Simulation summary

compound	symmetry	functional	remark	formation energy from the elements [eV atom⁻¹]
orthorhombic BeHg3Se2Te2	Pmm2, no. 25	PET-OMat-S+D3(BJ) (machine-learned potential)	-	-0.2
trigonal Ti2Sn3S7Se3	P3m1, no. 156	SCAN+rVV10	doubtful: it includes the strain energy of another functional's geometry	-0.8
orthorhombic CdTa2O6	Imm2, no. 44	N12	doubtful: it includes the strain energy of another functional's geometry	-2.4
tetragonal Hg4SSeTe2	I-42m, no. 121	SCAN	doubtful: it includes the strain energy of another functional's geometry	-0.2
orthorhombic GaAl2P2Sb	Imm2, no. 44	PET-OMAD-S+D3(BJ) (machine-learned potential)	-	-0.3
tetragonal Sc3Ga	I4/mmm, no. 139	AM05	-	-0.3
YAu4In	Cmmm	r²SCAN+SOC	-	-0.6
orthorhombic GaBNAs	Pmc2_1, no. 26	PET-OMat-S (machine-learned potential)	-	-0.2